Calculated properties

## intermediate of the gas-phase silylation Pt(CH3)2(cod) + Si2Cl6 → Pt(SiCl3)(CH3)(cod) + SiCl3CH3, singlet, whose only reacting bonds are the old Pt-C and the new Pt-Si; cod: 1,5-cyclooctadiene
ωB97X-D3(BJ) results
r(Si–C) for the bond made in the reaction: 2.87 Å
bond order (Mayer) of the Si–C bond formed on going from reactants to products: 0.06

## the transition state of the gas-phase ligand exchange Pt(CH3)2(cod) + SiH2I2 → Pt(CH3)(cod)I + SiH2ICH3, singlet path, step 1 of 2; cod: 1,5-cyclooctadiene
ωB97X-D3(BJ) results
r(Si–C) for the bond made in the reaction: 2.95 Å
bond order (Mayer) of the Si–C bond formed on going from reactants to products: 0.08

## the third transition state in the aqueous cleavage of the Si-C bond of SiF3-CH2OH (a cluster model of a low-k film, as made or after a plasma) by F⁻, 3 further explicit waters, etchant at 1 mol/L, associative path; at this point: Si-C breaks and H transfer
B3LYP-D4/C-PCM results
length of the Si–C bond to the leaving group: 2.248 Å
imaginary frequency magnitude: 1505 cm^-1

## the transition state of the gas-phase reaction Al(CH3CH(CH3)O)(CH3)2 + Si(OH)3(Si(OH)3) → Al(CH3CH(CH3)O)(Si(OH)3)(CH3) + Si(OH)3(CH3), singlet path, step 2 of 2; second reactant: a molecular model of an oxygen vacancy, which is an Si-Si bond; surface modeled: silica
ωB97X-D3(BJ) results
remark: another of the model's groups binds in the highest saddle, which may lie too low
r(Si–C) for the bond made in the reaction: 1.85 Å
bond order (Mayer) of the Si–C bond formed on going from reactants to products: 1.18

## gas-phase AlH(CH3)2···SiCl(CH3)3 adduct formed prior to ligand exchange to AlH(CH3)Cl and Si(CH3)4, multiplicity: singlet
ωB97X-D3(BJ) results
r(Si–C) for the bond made in the reaction: 4.46 Å
bond order (Mayer) of the Si–C bond formed on going from reactants to products: 0.00